{"formula": "Bi2AuAgCs4", "sg": "C2/m", "xc": "PET-OMAD-S (machine-learned potential)", "energy of mixing ΔE_mix (reference states: Cs2AuBi and Cs2AgBi, both in space group Cmcm) [meV atom⁻¹]": 1.504}